Sr2AgBi [#225] / r2SCAN / E − E(P4/mmm, form 1) -124.2 meV per atom
Sr2AlTaO6 (strontium aluminum tantalate) [#123], initial symmetry P4/mmm, configuration 2 / SevenNet-l3i5 (machine-learned potential) / E − E(P4/mmm, form 1) 7.45 meV per atom